DFT results

With DD-r2SCANH, we obtain for rhombohedral VOF₃ in R-3 a computed electronic band gap of 8.7 eV. With r2SCAN+rVV10, we obtain for orthorhombic CdGa₄As₂Se₄ in C222 a computed electronic band gap of 1.1 eV.